First-principles data

GaAsSiTe in P3m1, on the lattice of GaAsSiSe by GW (G0W0@HSE06) -> computed E_g^dir 1.901 eV